MgZrO3 in Amm2 / HSE06 / calculated direct band gap: 4.028 eV / median optical excitation energy: 10.04 eV
C10H4Cl2N2S in P-1, at 1.5 GPa / r2SCAN+D3(BJ) (remark: doubtful) / average electron effective mass: 1.97 m0
La3 S7 Ta1 in Cmcm, +3% equibiaxial strain in (001), other strain components zero / HSE06 / average distance from each atom to its closest neighbor: 2.621 Å / shortest S–neighbor distance in the first coordination shell: 2.423 Å / longest S bond length in the first coordination shell: 2.938 Å
KIn6 in Pm-3m / PET-OMAD-S (machine-learned potential) / volume per atom: 46 Å3/atom
ordered Sr₀.₅Ca₀.₅Pt₂Sb₂ in P4mm, ε_biax = +1.5% in the (001) plane / r²SCAN / strain along the (001) plane normal: -1.891 %
Al2B4SbPAs4 in Cm / HSE06 / calculated direct band gap: 0.960 eV / directionally averaged hole effective mass (harmonic mean): 0.252 m0
ordered CdS₀.₂Se₀.₂Te₀.₆ in Cm / HSE06 / calculated band gap: 1.2 eV
ordered Mg₂Si₀.₅Ge₀.₅O₄ in F-43m, ε_biax = -1.5% in the (001) plane / HSE06 / calculated direct band gap: 6.163 eV / elastic strain energy: 5.133 meV per atom / mean in-plane normal stress in the tension-positive convention: -5.590 GPa
C₁₆H₁₁IO in P1 / r2SCAN+D4 / directionally averaged hole effective mass (harmonic mean): 2.519 m0
ordered MgS₀.₁₂₅Se₀.₈₇₅ in P3m1, ε_biax = -4.5% in the (0001) plane / SCAN+rVV10 / calculated direct band gap: 3.181 eV
Al3 Co1 Ni3 Pt1 in P4mm / HSE06 / frequency of the lowest Γ-point optical mode (negative values denote imaginary frequencies): 94.67 cm⁻¹
Cd2 Zr1 in I4₁/amd / PBEsol / volume per atom: 21 Å3/atom
Al5 As3 N1 P1 in R3m, pressure: 1.5 GPa / HSE06 / calculated band gap: 0.6 eV
N2 O1 Ta1 Y1 in Pmc2₁, pressure: 10 GPa / HSE06 / unit-cell parameter a: 3.907 Å / lattice parameter b: 5.583 Å / c lattice constant: 5.450 Å / calculated density: 8.768 g cm⁻³ / average distance from each atom to its closest neighbor: 2.036 Å / shortest N–neighbor distance in the first coordination shell: 1.910 Å
Al2 Co1 Rh2 in I4/mmm / v2-sregTM / magnetic moment: 0.5 μ_B/atom
Nb1 Re2 S3 Se3 in P3m1 / r2SCAN+D3(BJ) / volume per atom: 20 Å3/atom
ordered CsSrP₀.₅As₀.₅ in P4mm, ε_biax = -2.25% in the (001) plane / r²SCAN / elastic strain energy: 4.881 meV per atom / mean in-plane normal stress in the tension-positive convention: -0.836 GPa
B1 Cu1 S1 Se1 in Cc, pressure: 16 GPa / M05-2X / calculated band gap: 4.5 eV
Hf2Zr2Pt3Au in Pmm2 / HSE06 / calculated band gap: 0.0 eV
RuIr6Ni in P4/mmm / SevenNet-0 (machine-learned potential) / polycrystalline shear modulus in the Voigt-Reuss-Hill approximation: 70.06 GPa / modulus of elasticity (Hill average): 196.2 GPa / elastic modulus C11: 390.7 GPa / elastic modulus C12: 295.4 GPa / elastic modulus C13: 296.7 GPa / elastic modulus C33: 382.5 GPa
TaNb10 in C2/m, +1.5% biaxial strain in the (001) plane / PBEsol / calculated band gap: 0.0 eV
TiTa4Cr5 in P4/mmm / LDA / density of electronic states g(E) within roughly 0.2 eV on either side of the Fermi level: 1.259 states/eV per atom
Cd1 Cu1 O2 in I-42d / r²SCAN / magnetic moment: 0.3 μ_B/atom
HgV2O6 in Amm2 / B3PW91 / calculated band gap: 3.1 eV
Ge1 Ir1 Ti1 in P-62m / LDA (VWN) (remark: doubtful: it includes the strain energy of another functional's geometry) / structural energy difference relative to the Pnma form: 18.16 meV per atom
ScNiAl2 in Cmcm, +2.4% uniaxial strain along [100] / r²SCAN / longest Ni bond length in the first coordination shell: 2.956 Å / avg. transverse strain εT: -0.769 %
ordered Cd₀.₅Mg₀.₅Se₀.₂₅Te₀.₇₅ in P3m1 / SCAN+rVV10 / volume per atom: 32 Å3/atom
Br3 Cs1 Pb1 in Cmcm, uniaxially strained by -2% along [100] / PBEsol / elastic strain energy: 0.982 meV per atom / uniaxial normal stress (compression negative): -0.416 GPa
Ca2 Cu9 Sr1 in R-3m, ε_biax = -3% in the (0001) plane / PET-OMat-S (machine-learned potential) / volume per atom: 16 Å3/atom
Al2 Hf2 Ni3 Pd1 in P3m1, uniaxially strained by -0.5% along [11-20] / r²SCAN / unit-cell parameter a: 4.098 Å / c lattice constant: 8.167 Å / calculated density: 9.728 g cm⁻³ / average distance from each atom to its closest neighbor: 2.499 Å / shortest Al–neighbor distance in the first coordination shell: 2.433 Å / longest Al bond length in the first coordination shell: 2.524 Å
ordered Ti₀.₂₅Zr₀.₇₅S₁.₅Se₀.₅ in R-3m / PET-OMAD-S (machine-learned potential) / formation energy: -1.5 eV per atom
TiTaV2O6 in R3 / r²SCAN (remark: doubtful: the average over energy may be far from the value at the Fermi level itself, and can even change the other way) / density of electronic states g(E) within roughly 0.2 eV on either side of the Fermi level: 0.240 states/eV per atom / spin polarization near the Fermi level: -81.78 %